Formula & Symmetry & Method & Result \\
\hline
C2H20CuLi2N6O22P6 & P-1, triclinic & r2SCAN+U+rVV10 & electrons per atom (filled shells, O 2p) 5.0; band centre from the valence band top (filled shells, O 2p) -3.66 eV; electrons per atom (filled shells, N 2p) 4.2; band centre from the valence band top (filled shells, N 2p) -4.83 eV; electrons per atom (filled shells, H 1s) 0.4; band centre from the valence band top (filled shells, H 1s) -7.10 eV \\
NbSnTa & I4mm, tetragonal & r²SCAN & field gradient Vzz (Ta) -12.1 ×10²¹ V/m²; field gradient's asymmetry (Ta) 0.00; quadrupole coupling size (Ta) 928 MHz; highest NQR line (Ta) 199 MHz; field gradient Vzz (Nb) -4.98 ×10²¹ V/m²; field gradient's asymmetry (Nb) 0.00 \\
Pd3V & P63/mmc, hexagonal & r²SCAN & formation energy -0.3 eV/atom \\
RhTi2Se4 & C2/m & r²SCAN & permittivity at 633 nm (ε1) -0.06; permittivity at 633 nm (ε2) 12 \\
Ba3Pd4Ag2 & C2/m & r²SCAN & unscreened plasma energy of free electrons 3.51 eV; least unscreened plasma energy over polarisations 2.42 eV; lowest plasmon 6.29 eV; sunlight absorbed by an opaque piece 55 %; daylight through a 10 nm film 37 %; width of hyperbolic range 0.00 eV \\
La2Rh5SnZn2 & P4/mbm, tetragonal & r²SCAN & volume 18 Å³/atom \\
Co6Ge6U & P6/mmm, hexagonal & HSE & computed band gap 0.0 eV \\
C7H4O2SZn & C2/c, monoclinic & r2SCAN+rVV10 & energy above hull 228 meV/atom; cohesive energy 5.25 eV/atom; density 2.07 g/cm³ \\